First-principles data

CCSD(T)//ωB97X-D3(BJ) predicts that the silyl-transfer reaction TiF4 + SiH2Cl2 → Ti(SiHCl2)F3 + HF in the gas phase (remark: not checked against measurements; its basis overbinds saddles with such heavy atoms, so the barrier is probably too low) has an activation enthalpy at 298 K (from separated reactants, singlet path) of 218.3 kJ/mol.
harmonic transition-state theory on optB88-vdW//rev-vdW-DF2 predicts that the reaction Mo((CH3)3CN)2(HN(CH3)2)(NH)* → Mo((CH3)3CN)2(NH)* + HN(CH3)2* on Mo/N-terminated β-Mo2N(001) (remark: the same calculation in rev-vdW-DF2 missed its lab check on barriers) has a log10 of the forward rate constant in s⁻¹ (200 °C) of 10.3, a log10 of the forward rate constant in s⁻¹ (300 °C) of 10.8, a log10 of the forward rate constant in s⁻¹ (400 °C) of 11.1 and a log10 of the backward rate constant in s⁻¹ (300 °C, per site at unit coverages) of 3.0.
r2SCAN gives Cr on Ir's site at the intrinsic stacking fault on (111) in Ir (Fm-3m) a Bader charge of Cr (on the site nearest the fault plane) of 1.12 e, a distance from Cr to its nearest atom (on the site nearest the fault plane) of 2.696 Å, a Bader charge of Cr (far from the fault) of 1.13 e, a distance from Cr to its nearest atom (far from the fault) of 2.695 Å and a relaxation volume (far from the fault) of -1.6 Å³.
TASK on r2SCAN geometries gives the I1 stacking fault on (0001) in AlN (P63mc) (under 3% compressive strain along the plane's normal, counting the work against that constant stress, repeated every 51 Å) (remark: not checked against measurements) a computed band gap narrowing of 0.348 eV, a valence band edge relative to the perfect crystal's of 0.038 eV and a conduction band edge relative to the perfect crystal's of -0.309 eV.
r2SCAN gives an In atom (bonded to 5 O; 3.77 Å from the defect) at an O vacancy (charge +2; the missing O was bonded to 3 In; nearest metals In at 2.2 Å, In at 2.4 Å, In at 2.6 Å, In at 3.2 Å and In at 3.6 Å) in amorphous In2O3 (remark: such values missed their lab check, which had only other elements; a learned potential made the glass) a quadrupole coupling C_Q of ¹¹⁵In of -200 MHz and a field-gradient asymmetry η of 0.88.
harmonic transition-state theory on rev-vdW-DF2 predicts that the reaction BN(C(CH3)(NCH3))(CH3)* → Me-amd* + B* on Ru(10-15) (Me-amd: N,N'-dimethylacetamidinate) (remark: this method missed its lab check on barriers) has a log10 of the forward rate constant in s⁻¹ (200 °C) of 3.8, a log10 of the forward rate constant in s⁻¹ (300 °C) of 5.4, a log10 of the forward rate constant in s⁻¹ (400 °C) of 6.5 and a log10 of the backward rate constant in s⁻¹ (300 °C, per site at unit coverages) of 5.5.
r2SCAN with HSE06 band edges predicts that substitutional Au on the Zr site in ordered Hf0.5Zr0.5O2 (P21) (chemically ordered alloy) has a zero phonon line (hole capture at charge -2) of 2.95 eV, a relaxation energy (hole capture at charge -2) of 1.01 eV, a mean phonon energy (hole capture at charge -2) of 58 meV, a lower bound on the Huang Rhys factor (hole capture at charge -2) of 17.3, a classical barrier to nonradiative capture (hole capture at charge -2) of 0.93 eV and an emission width at 300 K (hole capture at charge -2) of 0.64 eV.
PBEsol predicts that randomly placed Al atoms on Cu sites in CuAl (C2/m) (12.0 per 100 lattice sites, or 24% of the Cu sites) has a shortest distance from Cu to the nearest Cu of 2.47 Å, a shortest distance from Cu to the nearest Al of 2.34 Å and a shortest distance from Al to the nearest Al of 2.48 Å.